DFT results

When amorphous Si-O-N (N/(N+O) = 0.4) is calculated with r2SCAN+rVV10 (remark: a learned potential made the glass), the mean Born charge (N) is -2.15 e, the mean Born charge (O) is -1.81 e and the mean Born charge (Si) is 3.23 e.